When Mg3AsP [Cmme] (1 + 1 superlattice) is calculated with DFT (PBEsol), the electron effective mass m* is 0.28 m_e.
When InGa2N3 [No. 44] is calculated with PBEsol+D3(BJ), the electron effective mass m* is 0.07 m_e.
When ZrSnS3Te [No. 4] (4 + 4 superlattice) is calculated with DFT (PBE), the electron effective mass m* is 1.02 m_e.
When RbLaHfZrO6 [No. 8] (1 + 1 superlattice) is calculated with DFT (PBEsol), the electron effective mass m* is 0.72 m_e.
We ran TPSS on ScAlO3 [No. 221] and found that its electron effective mass m* is 0.60 m_e.
When ordered Ge0.5Si0.5O2 [No. 31] is calculated with r2SCAN meta-GGA, the electron effective mass m* is 0.40 m_e.
When SrCaH4 [P4/nmm] (2 + 2 superlattice) is calculated with DFT (PBE) (remark: doubtful), the electron effective mass m* is 0.52 m_e.
We ran DFT (PBE) on ordered Mg0.25Zn0.25Cd0.5Se [No. 7] (2 + 2 superlattice) and found that its electron effective mass m* is 0.10 m_e.
We ran mBJ on A-type Y2O3 and found that its electron effective mass m* is 0.92 m_e.
When defect chalcopyrite HgGa2S4 [I-4] is calculated with DFT (PBE), the electron effective mass m* is 0.19 m_e.
We ran DFT (PBEsol) on Ga3P2As [No. 115] (remark: doubtful) and found that its electron effective mass m* is 0.15 m_e.
When NaLiMgGeO4 [C2/m] (2 + 2 superlattice) is calculated with DFT (PBE), the electron effective mass m* is 0.38 m_e.